{"compound": "Ta3Pd", "space_group": "No. 65", "system": "(100) surface plane, 3.4 Å thick", "method": "mBEEF", "electron work function [eV]": 4.27}
{"compound": "Ag2Cu3", "space_group": "No. 139", "system": "(101) surface plane, 8.2 Å thick", "method": "r2SCAN", "electron work function [eV]": 4.30}
{"compound": "Ti2GaC", "space_group": "No. 160", "system": "(11-20) surface plane, 9.1 Å thick", "method": "r2SCAN", "electron work function [eV]": 2.89}
{"compound": "Mn2Rh3Sb", "space_group": "P-3m1", "system": "(10-10) surface, 3.8 Å film", "method": "PBEsol", "electron work function [eV]": 4.38}